{"compound": "Ti4RuAlN2", "space_group": "P-6m2", "system": "Sb atom occupying a Ru lattice site, substitution level 1/4", "method": "HSE03", "density of states within about 0.4 eV of the Fermi energy [states/eV per atom]": 0.400}
{"compound": "OsO2Cl2", "system": "Se substituting for Cl in a sheet, 1 in 8", "method": "DFT (PBEsol)", "remark": "doubtful", "workfunction [eV]": 6.6}
{"compound": "Te4Bi3AsCl4", "space_group": "Cm", "method": "r2SCAN+D3(BJ)", "ΔE_f [eV atom⁻¹]": -0.6}
{"compound": "BaMgY2O5", "space_group": "Immm", "system": "(100) surface, 3.8 Å film", "method": "r2SCAN meta-GGA", "EA [eV]": 1.4}
{"compound": "AgZn4", "space_group": "C2/m", "method": "HSE06 hybrid DFT", "density of states within about 0.2 eV of the Fermi energy [states/eV per atom]": 0.236}
{"compound": "Ti10B3C3Si4", "space_group": "P2/m", "method": "r2SCAN meta-GGA", "avg. distance from C to its 6 NNs [Å]": 2.154, "avg. distance from B to its 6 NNs [Å]": 2.187}
{"compound": "Ti2TaCo3", "space_group": "Imma", "method": "DFT (PBEsol)", "density of states within about 0.4 eV of the Fermi energy [states/eV per atom]": 0.881, "Hill shear modulus [GPa]": 70.74, "isotropic Young's modulus in the Voigt–Reuss–Hill (VRH) scheme [GPa]": 191.0, "polycrystalline Poisson's ratio ν (Hill average)": 0.350, "longitudinal sound velocity v_l (polycrystalline) [km/s]": 5.612, "shear sound speed (polycrystalline) [km/s]": 2.694}
{"compound": "NaZrS2", "space_group": "R-3m", "method": "r2SCAN-L", "remark": "doubtful: it includes the strain energy of another functional's geometry", "ΔE_f [eV atom⁻¹]": -1.7}
{"compound": "CoPd", "system": "(0001)-oriented slab, slab thickness ca. 8 Å, Miller indices {111} in the underlying cubic lattice, Ag substitution at the outermost Pd positions", "method": "DFT (PBEsol)", "average distance from each atom to its closest neighbor [Å]": 2.499, "distance between the outermost atomic planes [Å]": 6.372, "separation between a replacement atom and the closest atom in the rest of the thin film [Å]": 2.745}
{"compound": "Cd4ZnSe2S3", "space_group": "P1", "method": "PET-OMat-S (machine-learned potential)", "shear sound speed (polycrystalline) [km/s]": 1.983, "elastic Debye temperature θ_D [K]": 223.0}
{"compound": "Ti3Cu2(1 1 0)", "space_group": "I4/mmm", "system": "4.3 Å slab", "method": "DFT-LDA", "remark": "doubtful: it includes the strain energy of another functional's geometry", "surface energy σ [J/m²]": 1.9}
{"compound": "Ga3Al3P2As4", "space_group": "Pm", "system": "Si substituting for As (site 4 of 4), 1 in 8", "method": "r2SCAN meta-GGA", "c-axis length [Å]": 11.91, "volume change per atom [%]": -0.015}
{"compound": "Sr2RuAlO6", "space_group": "Fm-3m", "system": "Na atom occupying a Sr lattice site, substitution level 1/8", "method": "SCAN+rVV10", "remark": "not the ground state; doubtful: it includes the strain energy of another functional's geometry", "substitution energy E_sub [eV]": 4.4}
{"compound": "Ca2Pt3Zn", "space_group": "R-3m", "method": "optB88-vdW", "density of states within about 0.4 eV of the Fermi energy [states/eV per atom]": 0.367}
{"compound": "Li2ZnSiS4", "space_group": "I-4", "method": "DFT (PBEsol)", "ΔE_f [eV atom⁻¹]": -1.0}
{"compound": "Ni2Ag2In5Bi", "space_group": "P3m1", "system": "Ga atom occupying an In lattice site (6-fold site), substitution level 1/15", "method": "r2SCAN meta-GGA", "density of states within about 0.4 eV of the Fermi energy [states/eV per atom]": 0.412}